| crystal | space group | case | functional | defect formation energy [eV] |
|---|---|---|---|---|
| L21 MnNi2Si | - | neutral nickel monovacancy, 32 atoms per supercell, pure elements as reference | PET-OMat-S (machine-learned potential) | 0.87 |
| hexagonal BP (boron phosphide) | P63/mmc | neutral phosphorus monovacancy, P-rich case, periodic cell with 48 atoms | rVV10 | 6.39 |